crystal	space group	method	result
orthorhombic LiAlH2	Cmcm, No. 63	HSE	theoretical density 1.117 g/cm³; average distance from each atom to its closest neighbor 1.739 Å; lattice parameter a 4.624 Å; length of lattice vector b 10.56 Å; unit-cell parameter c 4.376 Å; mean Li-site bond distance (CN = 6) 2.297 Å
orthorhombic ZrCuInAl	Pmmm, No. 47	r²SCAN	theoretical density 6.924 g/cm³; average distance from each atom to its closest neighbor 2.884 Å; lattice parameter a 4.063 Å; length of lattice vector b 4.094 Å; unit-cell parameter c 4.276 Å; mean Cu-site bond distance (CN = 12) 2.931 Å
monoclinic Mg2AgZnHg2	C2/m, No. 12	r²SCAN	theoretical density 8.670 g/cm³; average distance from each atom to its closest neighbor 2.818 Å; lattice parameter a 9.123 Å; length of lattice vector b 5.859 Å; unit-cell parameter c 5.369 Å; conventional unit cell angle β 123.7 degrees
BeMg2Zn2Te5	R3m	r²SCAN	theoretical density 4.675 g/cm³; average distance from each atom to its closest neighbor 2.628 Å; lattice parameter a 4.343 Å; mean Mg-site bond distance (CN = 4) 2.748 Å
tetragonal NbAuAl2	P4/mmm, No. 123	r²SCAN	theoretical density 8.738 g/cm³; average distance from each atom to its closest neighbor 2.816 Å; lattice parameter a 2.876 Å; unit-cell parameter c 7.900 Å; mean Au-site bond distance (CN = 8) 2.797 Å
tetragonal Ba4H4AtCl3	I4mm, No. 107	r²SCAN	theoretical density 4.679 g/cm³; average distance from each atom to its closest neighbor 2.887 Å; lattice parameter a 6.365 Å; unit-cell parameter c 15.23 Å; average distance from At to its 14 nearest neighbors 3.724 Å; average distance from Cl to its 14 nearest neighbors 3.615 Å
Y3PdAg2	P-3m1	r²SCAN	theoretical density 7.099 g/cm³; average distance from each atom to its closest neighbor 3.075 Å; lattice parameter a 5.061 Å; unit-cell parameter c 6.210 Å; mean Ag-site bond distance (CN = 14) 3.303 Å
orthorhombic Hf3ZrV4Sn4	Amm2, No. 38	r²SCAN	theoretical density 9.377 g/cm³; average distance from each atom to its closest neighbor 2.784 Å; lattice parameter a 5.556 Å; length of lattice vector b 5.556 Å; unit-cell parameter c 14.98 Å; average distance from Hf to its 5 nearest neighbors 2.873 Å